Calculated properties

Al in Fm$\bar{3}$m, S bound to a monovacancy, sulfur with 9 Al in its first coordination shell; DFT (r2SCAN); energy quantum of the softest of the three localised sulfur vibrations with the host held fixed: 16 meV; energy quantum of the second-highest of the three localised sulfur vibrations with the host held fixed: 16 meV; highest vibrational mode energy ħω of S (host atoms fixed): 23 meV